According to DFT-r2SCAN, the chromium diarsenide (100) surface (space group C2/m) (7.6 Å film) (remark: doubtful) has a work function Φ of 4.7 eV.
According to vdW-DF2, the Zr4C2SbS (11-20) surface (space group P-6m2) (8.5 Å film) has a work function Φ of 3.5 eV.
At the DFT-PBEsol level, the Mn3Fe2Co2 (11-20) surface (space group R-3m) (3.6 Å film) (remark: doubtful) shows a work function Φ of 4.2 eV.
According to DFT-PBEsol, the YCo2Si2 (100) surface (space group I4/mmm) (5.7 Å film) has a work function Φ of 4.2 eV.
At the DFT-r2SCAN level, the SnTe3 (100) surface (space group P4/nmm) (8.8 Å film) shows a work function Φ of 4.5 eV.
According to r2SCAN+SOC, the Ta3WMo (001) surface (space group C2/m) (11.1 Å film) has a work function Φ of 4.1 eV.
According to r2SCAN+SOC, the LaRhPdSi2 (100) surface (space group I-4m2) (6.2 Å film) has a work function Φ of 3.8 eV.
At the DFT-PBEsol level, the Sc3FeC4 (010) surface (space group Immm) (6.5 Å film) shows a work function Φ of 4.0 eV.
At the DFT-HSE06 level, a thin film exposing the (110) face of Sc2Au3Ag (about 12 Å thick, with Zn for the outermost Ag) shows a work function Φ of 4.3 eV.
At the DFT-PBEsol level, the Cr2Al3 (001) surface (space group P4_132) (6.5 Å film) (remark: doubtful) shows a work function Φ of 4.4 eV.
According to DFT-HSE06, the Nb4N5 (110) surface (space group I4/m) (4.8 Å film) (remark: doubtful) has a work function Φ of 3.4 eV.
According to DFT-PBEsol, the HfTiN2 (010) surface (space group Pmmn) (8.7 Å film) has a work function Φ of 2.5 eV.
At the DFT-r2SCAN level, the Ca2PdIn (110) surface (space group P4/mmm) (5.0 Å film) shows a work function Φ of 3.0 eV.
According to MGGAC, the Ta3Al2 (100) surface (space group P4/mbm) (13.8 Å film) has a work function Φ of 4.4 eV.
According to mTASK, the (10-11) surface of RhPt2Ga2 (space group P-3m1) (8.8 Å film) has a work function Φ of 4.7 eV.
At the HISS level, a (100) film of WRh2Co (about 8 Å thick ({0001} on the underlying hexagonal axes), with Cu for the outermost Co) (remark: doubtful: a missing or small moment may come from starting with too little spin, or none) shows a work function Φ of 5.2 eV.
At the r2SCAN+SOC level, the (110) surface of CaPtP (space group P213) (8.7 Å film) shows a work function Φ of 2.7 eV.
According to DFT-r2SCAN, the NiCu2Al (11-20) surface (space group R3m) (6.5 Å film) has a work function Φ of 4.4 eV.
At the DFT-PBEsol level, the Ti6Al2O (0001) surface (space group P-3m1) (9.3 Å film) shows a work function Φ of 4.5 eV.
At the DFT-r2SCAN level, the CoPdNi3 (010) surface (space group Cm) (6.4 Å film) shows a work function Φ of 4.4 eV.
At the DFT-PBEsol level, a Sn-for-Bi substitution (SnBi) in a sheet of GeBiSbTe4 (1 in 4) (remark: doubtful: the k-mesh, or the interpolation on it, may be too coarse) shows a work function Φ of 4.9 eV.
At the DFT-HSE06 level, the MnCo5Ga2 (100) surface (space group I4/mmm) (4.0 Å film) (remark: doubtful) shows a work function Φ of 4.3 eV.
According to DFT (LDA), a two-dimensional crystal of Ta2ReS5Se (space group Cm) (1 layer) (remark: doubtful) has a work function Φ of 6.1 eV.
At the DFT-HSE06 level, the TaMn (110) surface (space group Pm-3m) (6.4 Å film) (remark: doubtful) shows a work function Φ of 4.6 eV.